Crystal, Symmetry, Functional, Formation energy [eV per atom]
Ca2Zn2S3O, Pmm2, DFT-PBEsol, -1.45
monoclinic Ca4CuIr, C2/c, DFT-r2SCAN, -0.21
CoNiCu2, P-6m2, DFT-PBEsol, 0.09
orthorhombic AgSn4, Ccce, DFT-HSE06, 0.12